Simulation summary

amorphous In-Ga-Zn oxide (In:Ga:Zn = 1:3:6), O atom (bonded to 1 Ga and 3 Zn at 1.86 to 2.27 Å), defect-free, quenched sample 2 | HSE06 on r2SCAN geometries (remark: such values missed their lab check; a learned potential made the glass) | C_Q(¹⁷O) 2.57 MHz
melt-quenched amorphous InGaZnO₄ (quench rate 3 K/ps), O atom (bonded to 2 Ga and 1 Zn; 2.65 Å from the defect) at interstitial H (charge +1; as a hydroxyl; nearest metals Ga at 2.4 Å, In at 2.6 Å, Zn at 2.7 Å, Zn at 2.7 Å and Ga at 2.9 Å) | LAK on r2SCAN geometries (remark: such values missed their lab check; a learned potential made the glass) | C_Q(¹⁷O) 4.39 MHz
amorphous In-Ga-Zn-O (In:Ga:Zn = 2:1:1), O atom (bonded to 4 In; 2.94 Å from the defect) at an O vacancy (charge 0; the missing O was bonded to 2 In and 2 Zn; nearest metals In at 1.3 Å, In at 1.8 Å, Zn at 2.3 Å, Zn at 2.7 Å and Ga at 3.5 Å) | r²SCAN (remark: such values missed their lab check; a learned potential made the glass; includes a lasting rearrangement of the glass) | C_Q(¹⁷O) 2.19 MHz | electric field gradient asymmetry parameter 0.77
amorphous In-Ga-Zn-O (In:Ga:Zn = 5:1:6), O atom (bonded to 2 In, 1 Ga and 1 Zn; 3.40 Å from the defect) at interstitial H (charge +1; as a hydroxyl; nearest metals Zn at 2.4 Å, Zn at 2.5 Å, In at 2.5 Å, Zn at 2.5 Å and Ga at 2.6 Å) | HSE06 on r2SCAN geometries (remark: such values missed their lab check; a learned potential made the glass) | C_Q(¹⁷O) 2.82 MHz
amorphous In-Ga-Zn-O (In:Ga:Zn = 10:1:1), O atom (bonded to 3 In; 3.37 Å from the defect) at an O vacancy (charge 0; the missing O was bonded to 4 In; nearest metals In at 2.0 Å, In at 2.0 Å, In at 2.5 Å, In at 3.0 Å and Zn at 3.4 Å) | r²SCAN (remark: such values missed their lab check; a learned potential made the glass; it may ionize in a larger cell) | C_Q(¹⁷O) 4.79 MHz | electric field gradient asymmetry parameter 0.38
In₂O₃ in the amorphous state, O atom (bonded to 3 In; 3.28 Å from the defect) at interstitial H (charge -1; as a hydroxyl; nearest metals In at 2.5 Å, In at 2.5 Å, In at 2.6 Å, In at 2.8 Å and In at 2.8 Å) | LAK on r2SCAN geometries (remark: such values missed their lab check; a learned potential made the glass; it may ionize in a larger cell; metals trap two of the electrons, and in HSE06 such forms are almost never as stable as charge +1; includes a lasting rearrangement of the glass) | C_Q(¹⁷O) 3.65 MHz
amorphous In-Ga-Zn-O (In:Ga:Zn = 1:1:2), O atom (bonded to 1 In and 2 Ga; 1.74 Å from the defect) at interstitial H (charge +1; as a hydroxyl; nearest metals Zn at 2.3 Å, Zn at 2.5 Å, Ga at 2.5 Å, In at 2.9 Å and Ga at 3.0 Å) | r²SCAN (remark: such values missed their lab check; a learned potential made the glass) | C_Q(¹⁷O) -3.86 MHz | electric field gradient asymmetry parameter 0.44
amorphous In-Zn oxide (In:Zn = 1:5), O atom (of a hydroxyl; neighbours Zn at 2.07 Å (which has 4 O), Zn at 2.08 Å (4 O), In at 2.30 Å (5 O); H at 0.973 Å; 0.97 Å from the defect) at an O vacancy holding two H (charge +2; as one H on metal and a hydroxyl; the missing O was bonded to 3 In; nearest metals In at 2.1 Å, In at 2.2 Å, In at 2.9 Å, Zn at 3.5 Å and In at 3.6 Å) | r²SCAN (remark: such values missed their lab check; a learned potential made the glass) | C_Q(¹⁷O) -5.37 MHz | electric field gradient asymmetry parameter 0.37